Simulation summary

| formula | space group | functional | static dielectric constant ε$_{0}$ |
|---|---|---|---|
| Pr3Si2S8I | C2/c | r2SCAN | 12.8 |